- B2 AuMg (space group Pm-3m), +0.75% biaxial strain in the (001) plane: EAM (force field) lowest zone-center optical phonon frequency (negative if imaginary) 251.2 1/cm
- W2V4C5Si (space group P3m1, No. 156): DFT (PBEsol) lowest zone-center optical phonon frequency (negative if imaginary) 63.94 1/cm, ab-plane electron-phonon resistivity at 300 K 53.11 μΩ-cm, e-ph resistivity at 300 K (I ∥ c) 1347 μΩ-cm, electron-phonon coupling constant λ 0.522, electron mean free path at 300 K 2.594 nm